First-principles data

MgRbSb [P4/nmm, #129], neutral vacancy on the Sb sublattice, 48 atoms per supercell / DD-RSH-CAM / calculated max. energy gap near E$_F$: 1.154 eV / net spin magnetic moment per cell: 1 Bohr magnetons / maximum site-projected spin moment: 0.016 Bohr magnetons
Ga$_3$P$_2$As [P3m1, #156], neutral As-on-Ga antisite defect (site 4 of 6), 48 atoms per supercell / DD-RSH-CAM / calculated max. energy gap near E$_F$: 0.650 eV / calculated ε(lowest unoccupied) − ε(highest occupied): 0.650 eV